Simulation summary

| compound | symmetry | method | remark | result |
|---|---|---|---|---|
| rhombohedral ordered ZnS$_{0.4}$Se$_{0.4}$Te$_{0.2}$ | #160 | PBEsol | doubtful: the gap is so narrow that the bands may be inverted | harmonic mean of the directional hole effective masses 0.248 m0 |
| rhombohedral KAuH$_{2}$ | #166 | LDA | doubtful: it relaxed to a cell whose proportions differ from the given one's by over 8% | harmonic mean of the directional hole effective masses 2.362 m0; elastic stiffness constant C$_{11}$ 20.59 GPa; elastic stiffness constant C$_{12}$ 23.30 GPa; elastic stiffness constant C$_{13}$ 22.97 GPa; elastic stiffness constant C$_{33}$ 37.51 GPa |
| rhombohedral ordered Mg$_{0.2}$Hg$_{0.2}$Zn$_{0.6}$S | #160 | SG4 | - | harmonic mean of the directional hole effective masses 0.470 m0 |
| monoclinic Ge$_{2}$BiInTe$_{5}$ | #8 | r²SCAN | - | harmonic mean of the directional hole effective masses 0.175 m0 |
| rhombohedral Sc$_{3}$AlO$_{6}$ | #148 | AM05 | - | harmonic mean of the directional hole effective masses 1.991 m0 |
| triclinic BaCu$_{2}$SnS$_{3}$Se | #1 | r²SCAN | - | harmonic mean of the directional hole effective masses 0.586 m0; highest zone-center phonon frequency of the computed cell 365.8 cm^-1 |
| Cs2ZrBr6 | P-3m1 | LDA | doubtful | harmonic mean of the directional hole effective masses 1.101 m0 |
| orthorhombic ordered Cd$_{0.25}$Zn$_{0.75}$S$_{0.5}$Se$_{0.5}$ | #38 | GLLB-SC | - | harmonic mean of the directional hole effective masses 0.384 m0 |
| monoclinic ordered BaGa$_{2}$Se$_{0.5}$S$_{1.5}$Te$_{2}$ | #6 | r²SCAN | doubtful | harmonic mean of the directional hole effective masses 0.650 m0 |
| tetragonal AgLi$_{2}$PS$_{4}$ | #121 | PBEsol | - | harmonic mean of the directional hole effective masses 1.058 m0; Voigt–Reuss–Hill shear modulus 14.33 GPa; Young's modulus E in the Hill approximation 38.69 GPa; elastic stiffness constant C$_{11}$ 62.50 GPa; elastic stiffness constant C$_{12}$ 42.42 GPa |
| CdHgZn2Te4 | P3m1 | r²SCAN | - | harmonic mean of the directional hole effective masses 0.181 m0 |
| rhombohedral ZnIn$_{4}$P$_{4}$Se | #160 | PBEsol | - | harmonic mean of the directional hole effective masses 0.143 m0 |
| rhombohedral MgPb$_{4}$SSe$_{4}$ | #160 | r²SCAN | - | harmonic mean of the directional hole effective masses 0.829 m0 |
| BaAg2HfSe4 | I222 | PBEsol | - | harmonic mean of the directional hole effective masses 0.276 m0; Voigt–Reuss–Hill shear modulus 9.40 GPa; Young's modulus E in the Hill approximation 25.93 GPa; polycrystalline Poisson's ratio ν (Hill average) 0.379; polycrystalline longitudinal elastic wave velocity v$_{l}$ 2.717 km s⁻¹; polycrystalline transverse sound velocity 1.200 km s⁻¹ |
| rhombohedral ordered AlTe$_{0.5}$Se$_{0.25}$S$_{0.25}$ | #160 | LDA | - | harmonic mean of the directional hole effective masses 0.328 m0 |
| rhombohedral Y$_{3}$Sc$_{2}$Ga$_{2}$N$_{7}$ | #166 | r²SCAN | - | harmonic mean of the directional hole effective masses 0.658 m0 |